According to PBEsol, palladium platinum telluride (Pd4PtTe) [#12] has a bulk elastic modulus of 188 GPa. According to PBEsol, MnPt4CoNi3 intermetallic [#44] has a formation enthalpy of -0.10 eV per atom.